Compound	Space group	Case	Functional	Remark	Isotropic ²⁷Al HFCC [MHz]	Axial part b of the aluminum-27 hyperfine interaction (A∥ = A_iso + 2b) [MHz]
wurtzite AlN	P63mc	Ca on Al's site next to Mg on Al's site, charge +1, spin 3/2, about Cs symmetry, nucleus: Al with 4 N at 1.86 to 1.90 Å, 5.24 Å from the atom with the most spin, mean of 2 alike	DD-PBE0 on HSE06 geometries	a state with opposed spins is lower; the ground state is unsure; the isotropic part lacks core polarization	-9.14	0.31
corundum (Al2O3)	-	Ta-for-Al substitution, charge 0, spin 1, about C3 symmetry, nucleus: Al with 6 O at 1.84 to 2.00 Å, 3.5 Å from the atom with the most spin, mean of 3 alike	DD-PBE0 on HSE06 geometries	the isotropic part lacks core polarization	9.08	0.78